At the transition-state theory on RPBE level, a single W adatom on Mg-substituted Al(111) (Mg in 1/4 of the top layer) (remark: not checked against measurements; the adatom is metastable, as it's lower once it enters or rearranges the surface; functionals disagree on its spin; the added element's arrangement is assumed; the prefactor is assumed, and may be tenfold off; only a scale, as the barrier is under 3 kT) shows an exchange frequency per pathway with a surface atom at 400 °C of 1.2e+12 s⁻¹.
According to transition-state theory on PBEsol with r2SCAN+rVV10's prefactor, Re_1 on Cu(110) (remark: the same calculation in r2SCAN+rVV10 missed its lab check on barriers; the adatom is metastable, as it's lower once it enters or rearranges the surface; functionals disagree on its spin; the prefactor is assumed, and may be tenfold off; only a scale, as the barrier is under 3 kT) has an exchange frequency per pathway with a surface atom at 400 °C of 2.8e+11 s⁻¹.
According to transition-state theory on RPBE with r2SCAN+rVV10's prefactor, Zr_1 on Mo(211) (remark: the same calculation in r2SCAN+rVV10 missed its lab check on barriers; the prefactor is assumed, and may be tenfold off) has an exchange frequency per pathway with a surface atom at 25 °C of 1.7e-11 s⁻¹, an exchange frequency per pathway with a surface atom at 100 °C of 7.7e-07 s⁻¹, an exchange frequency per pathway with a surface atom at 250 °C of 0.15 s⁻¹ and an exchange frequency per pathway with a surface atom at 400 °C of 130 s⁻¹.
According to transition-state theory on r2SCAN+rVV10 with PBEsol's prefactor, a single Ni adatom on Pd(100) (remark: this method missed its lab check on barriers; the slab's magnetism may be an artefact; the prefactor is assumed, and may be tenfold off) has an exchange frequency per pathway with a surface atom at 25 °C of 4.1 s⁻¹, an exchange frequency per pathway with a surface atom at 100 °C of 1000 s⁻¹, an exchange frequency per pathway with a surface atom at 250 °C of 580000 s⁻¹ and an exchange frequency per pathway with a surface atom at 400 °C of 1.9e+07 s⁻¹.
At the transition-state theory on r2SCAN+rVV10 with PBEsol's prefactor level, a single Cr adatom on Rh(110) (remark: this method missed its lab check on barriers; the slab's magnetism may be an artefact; the prefactor is assumed, and may be tenfold off) shows an exchange frequency per pathway with a surface atom at 25 °C of 240 s⁻¹, an exchange frequency per pathway with a surface atom at 100 °C of 21000 s⁻¹, an exchange frequency per pathway with a surface atom at 250 °C of 3.6e+06 s⁻¹ and an exchange frequency per pathway with a surface atom at 400 °C of 6.1e+07 s⁻¹.
At the transition-state theory on r2SCAN+rVV10 level, Pt_1 on Nb(100) (remark: this method missed its lab check on barriers; the prefactor is assumed, and may be tenfold off) shows an exchange frequency per pathway with a surface atom at 25 °C of 9.5e-11 s⁻¹, an exchange frequency per pathway with a surface atom at 100 °C of 2.9e-06 s⁻¹, an exchange frequency per pathway with a surface atom at 250 °C of 0.38 s⁻¹ and an exchange frequency per pathway with a surface atom at 400 °C of 260 s⁻¹.
According to transition-state theory on PBEsol with r2SCAN+rVV10's prefactor, Mn_1 on Ag(100) (remark: the same calculation in r2SCAN+rVV10 missed its lab check on barriers; the prefactor is assumed, and may be tenfold off) has an exchange frequency per pathway with a surface atom at 25 °C of 860 s⁻¹, an exchange frequency per pathway with a surface atom at 100 °C of 73000 s⁻¹, an exchange frequency per pathway with a surface atom at 250 °C of 1.1e+07 s⁻¹ and an exchange frequency per pathway with a surface atom at 400 °C of 1.9e+08 s⁻¹.
According to transition-state theory on RPBE, Ni_1 on Fe(100) (remark: the same calculation in r2SCAN+rVV10 missed its lab check on barriers; the prefactor is assumed, and may be tenfold off) has an exchange frequency per pathway with a surface atom at 25 °C of 0.064 s⁻¹, an exchange frequency per pathway with a surface atom at 100 °C of 36 s⁻¹, an exchange frequency per pathway with a surface atom at 250 °C of 49000 s⁻¹ and an exchange frequency per pathway with a surface atom at 400 °C of 2.7e+06 s⁻¹.